Calculated properties

gaseous Mo(EtCp)⁻, septet, anion of: (ethylcyclopentadienyl)molybdenum by B2GP-PLYP-D3(BJ)//ωB97X-D3(BJ) => electronic energy of the triplet relative to the septet 0.39 eV